| crystal | space group | functional | result |
|---|---|---|---|
| Sc3Ni2Zn4 | C2/m | r2SCAN | reflectance (450 nm) 51 %; reflectance (550 nm) 54 %; reflectance (633 nm) 59 %; reflectance (650 nm) 61 % |
| VMoAs2 (vanadium molybdenum arsenide) | #26 | r2SCAN | net magnetic moment 0.0 μB/atom |